DFT results

near-interface C dangling bond with three Si back-bonds at SiO<sub>2</sub> on both polar faces of 4H-SiC, in model 3, 1.0 Å into the 4H-SiC from its (000-1) carbon-face interface with SiO<sub>2</sub> (interface 2)
functional: hybrid DFT (HSE06)
remark: one site in one model
net spin moment (charge state 0): 1 μB
length of the C atom's shortest bond, to Si (charge state 0): 1.83 Å
intrinsic atomic orbital (IAO) charge of the C atom (charge state 0): -0.83 e
largest Hirshfeld spin of one atom, on C (charge state 0): 0.61 μB

interstitial-type O defect near the boundary of non-crystalline SiO<sub>2</sub> on non-crystalline InGaZnO<sub>4</sub>, site 6.2 Å into a-InGaZnO<sub>4</sub> as measured from interface 2, bonding partners 1 In + 1 O + 1 Zn and 2 Ga + 1 In + 1 Zn in charge states +2 and -2, respectively
functional: hybrid DFT (HSE06)
remark: one site in one model
net spin moment (charge state +1): 1 μB
length of the O atom's shortest bond, to O (charge state +1): 1.303 Å
intrinsic atomic orbital (IAO) charge of the O atom (charge state +1): -0.35 e
largest Hirshfeld spin of one atom, on O (charge state +1): 0.49 μB